Relaxed structures from a DFT study of OC(O)CHCO adsorbed on Pt(111)

They can include metastable forms and reference structures, such as a clean host or a free molecule. Learned potentials proposed many of the starting structures, and made any amorphous part.

A slab (C3HO3Pt76), relaxed in rev-vdW-DF2 with the first 38 atoms held:
83
Lattice="12.1874 0 0 -6.0937 10.5546 0 0 0 22.5" pbc="T T F"
Pt 0 0 6
Pt 4.811 0.555 6
Pt 9.622 1.111 6
Pt 2.245 1.667 6
Pt 7.056 2.222 6
Pt -0.321 2.777 6
Pt 4.49 3.333 6
Pt 9.301 3.889 6
Pt 1.924 4.444 6
Pt 6.735 5 6
Pt -0.641 5.555 6
Pt 4.169 6.111 6
Pt -3.207 6.666 6
Pt 1.604 7.222 6
Pt 6.414 7.777 6
Pt -0.962 8.333 6
Pt 3.849 8.888 6
Pt -3.528 9.444 6
Pt 1.283 9.999 6
Pt 3.207 0.37 8.283
Pt 8.018 0.926 8.283
Pt 0.641 1.481 8.283
Pt 5.452 2.037 8.283
Pt 10.263 2.592 8.283
Pt 2.886 3.148 8.283
Pt 7.697 3.703 8.283
Pt 0.321 4.259 8.283
Pt 5.132 4.814 8.283
Pt -2.245 5.37 8.283
Pt 2.566 5.925 8.283
Pt 7.377 6.481 8.283
Pt 0 7.036 8.283
Pt 4.811 7.592 8.283
Pt -2.566 8.147 8.283
Pt 2.245 8.703 8.283
Pt -5.132 9.258 8.283
Pt -0.321 9.814 8.283
Pt 4.49 10.369 8.283
Pt 1.618 0.198 10.531
Pt 6.402 0.753 10.528
Pt 11.235 1.309 10.525
Pt 3.839 1.859 10.537
Pt 8.651 2.414 10.533
Pt 6.068 3.528 10.538
Pt 8.331 5.185 10.532
Pt 5.767 6.3 10.528
Pt 3.203 7.416 10.547
Pt -4.161 7.968 10.534
Pt 5.467 9.082 10.525
Pt 2.892 10.195 10.531
Pt 1.29 2.991 10.572
Pt -1.282 4.088 10.551
Pt 3.494 4.636 10.586
Pt 0.973 5.746 10.58
Pt -1.588 6.841 10.573
Pt 0.639 8.519 10.563
Pt -1.905 9.606 10.585
Pt 0.011 0.026 12.826
Pt 4.803 0.618 12.837
Pt 9.624 1.143 12.827
Pt 2.246 1.68 12.844
Pt 7.048 2.259 12.832
Pt -0.337 2.751 12.824
Pt 9.268 3.894 12.83
Pt 6.728 5.017 12.831
Pt 4.219 6.122 12.834
Pt -3.246 6.677 12.812
Pt 1.724 7.306 12.816
Pt 6.42 7.803 12.833
Pt 3.906 8.946 12.817
Pt -3.56 9.478 12.843
Pt 1.291 10.084 12.798
Pt 4.48 3.361 12.851
Pt -0.672 5.497 12.876
Pt -1.026 8.404 12.899
Pt 1.918 4.457 13.043
C 1.202 4.718 14.931
C -0.056 5.564 14.879
O 1.448 7.42 14.921
C 0.213 7.041 14.954
O -0.773 7.861 14.991
H -0.848 5.197 15.546
O 1.711 4.203 15.88

A slab (C3HO3Pt76), relaxed in rev-vdW-DF2 with the first 38 atoms held:
83
Lattice="12.1874 0 0 -6.0937 10.5546 0 0 0 22.5" pbc="T T F"
Pt 0 0 6
Pt 4.811 0.555 6
Pt 9.622 1.111 6
Pt 2.245 1.667 6
Pt 7.056 2.222 6
Pt -0.321 2.777 6
Pt 4.49 3.333 6
Pt 9.301 3.889 6
Pt 1.924 4.444 6
Pt 6.735 5 6
Pt -0.641 5.555 6
Pt 4.169 6.111 6
Pt -3.207 6.666 6
Pt 1.604 7.222 6
Pt 6.414 7.777 6
Pt -0.962 8.333 6
Pt 3.849 8.888 6
Pt -3.528 9.444 6
Pt 1.283 9.999 6
Pt 3.207 0.37 8.283
Pt 8.018 0.926 8.283
Pt 0.641 1.481 8.283
Pt 5.452 2.037 8.283
Pt 10.263 2.592 8.283
Pt 2.886 3.148 8.283
Pt 7.697 3.703 8.283
Pt 0.321 4.259 8.283
Pt 5.132 4.814 8.283
Pt -2.245 5.37 8.283
Pt 2.566 5.925 8.283
Pt 7.377 6.481 8.283
Pt 0 7.036 8.283
Pt 4.811 7.592 8.283
Pt -2.566 8.147 8.283
Pt 2.245 8.703 8.283
Pt -5.132 9.258 8.283
Pt -0.321 9.814 8.283
Pt 4.49 10.369 8.283
Pt 1.621 0.174 10.534
Pt 6.411 0.74 10.53
Pt 11.234 1.303 10.536
Pt 3.853 1.836 10.537
Pt 8.668 2.411 10.532
Pt 1.289 2.96 10.536
Pt 6.092 3.516 10.535
Pt 3.521 4.625 10.536
Pt 8.344 5.183 10.533
Pt 5.771 6.295 10.53
Pt -4.16 7.959 10.533
Pt 5.46 9.072 10.525
Pt 2.889 10.185 10.531
Pt -1.261 4.098 10.564
Pt 0.956 5.755 10.61
Pt -1.59 6.843 10.575
Pt 3.185 7.403 10.559
Pt 0.635 8.51 10.578
Pt -1.894 9.59 10.589
Pt 0.015 0.007 12.827
Pt 4.817 0.569 12.839
Pt 9.638 1.124 12.827
Pt 2.253 1.663 12.832
Pt 7.061 2.23 12.829
Pt -0.312 2.777 12.834
Pt 4.502 3.331 12.829
Pt 9.295 3.883 12.822
Pt 1.943 4.417 12.833
Pt 6.738 4.998 12.825
Pt 4.199 6.098 12.816
Pt -3.243 6.671 12.813
Pt 6.419 7.787 12.827
Pt 3.888 8.912 12.805
Pt -3.523 9.453 12.835
Pt 1.298 10.042 12.803
Pt 1.64 7.227 12.904
Pt -0.661 5.532 12.997
Pt -0.96 8.333 12.993
C -0.919 6.115 14.912
O 1.698 7.53 14.921
C -0.754 7.625 14.944
C 0.613 7.92 15.568
H -1.554 8.068 15.557
O -1.139 5.358 15.806
O 0.671 8.418 16.675

A slab (C3HO3Pt76), relaxed in rev-vdW-DF2 with the first 38 atoms held:
83
Lattice="12.1874 0 0 -6.0937 10.5546 0 0 0 22.5" pbc="T T F"
Pt 0 0 6
Pt 4.811 0.555 6
Pt 9.622 1.111 6
Pt 2.245 1.667 6
Pt 7.056 2.222 6
Pt -0.321 2.777 6
Pt 4.49 3.333 6
Pt 9.301 3.889 6
Pt 1.924 4.444 6
Pt 6.735 5 6
Pt -0.641 5.555 6
Pt 4.169 6.111 6
Pt -3.207 6.666 6
Pt 1.604 7.222 6
Pt 6.414 7.777 6
Pt -0.962 8.333 6
Pt 3.849 8.888 6
Pt -3.528 9.444 6
Pt 1.283 9.999 6
Pt 3.207 0.37 8.283
Pt 8.018 0.926 8.283
Pt 0.641 1.481 8.283
Pt 5.452 2.037 8.283
Pt 10.263 2.592 8.283
Pt 2.886 3.148 8.283
Pt 7.697 3.703 8.283
Pt 0.321 4.259 8.283
Pt 5.132 4.814 8.283
Pt -2.245 5.37 8.283
Pt 2.566 5.925 8.283
Pt 7.377 6.481 8.283
Pt 0 7.036 8.283
Pt 4.811 7.592 8.283
Pt -2.566 8.147 8.283
Pt 2.245 8.703 8.283
Pt -5.132 9.258 8.283
Pt -0.321 9.814 8.283
Pt 4.49 10.369 8.283
Pt 11.233 1.294 10.54
Pt 8.651 2.401 10.532
Pt -1.275 4.06 10.535
Pt 8.332 5.171 10.535
Pt 0.969 5.728 10.526
Pt 5.774 6.293 10.539
Pt -1.603 6.838 10.528
Pt 3.212 7.402 10.531
Pt -4.166 7.96 10.525
Pt 0.646 8.512 10.535
Pt 5.465 9.08 10.537
Pt 2.889 10.185 10.53
Pt 1.625 0.212 10.579
Pt 6.393 0.739 10.58
Pt 3.86 1.85 10.589
Pt 1.304 2.941 10.571
Pt 6.068 3.511 10.577
Pt 3.538 4.612 10.559
Pt -1.918 9.633 10.552
Pt 0.005 0.002 12.838
Pt 9.644 1.114 12.831
Pt 7.095 2.235 12.833
Pt -0.316 2.781 12.838
Pt 9.31 3.891 12.828
Pt 1.902 4.477 12.815
Pt 6.747 5.005 12.837
Pt -0.641 5.547 12.828
Pt 4.177 6.14 12.826
Pt -3.2 6.656 12.826
Pt 1.617 7.224 12.827
Pt 6.417 7.776 12.829
Pt -0.949 8.292 12.806
Pt 3.861 8.898 12.826
Pt -3.546 9.407 12.803
Pt 1.321 9.99 12.819
Pt 4.846 0.523 12.9
Pt 2.266 1.667 12.989
Pt 4.504 3.373 12.984
O 4.652 0.283 14.92
C 2.912 2.013 14.938
C 3.901 3.166 14.9
C 3.632 0.816 15.567
H 2.043 2.299 15.551
O 4.301 3.847 15.794
O 3.31 0.446 16.68
